Simulation summary

| formula | method | N 2p PDOS per atom integrated over occupied states | N 2p-band center vs. VBM (occupied states) [eV] |
|---|---|---|---|
| CUBICON-type Na₃VP₃O₉N | r2SCAN+U | 4.4 | -5.66 |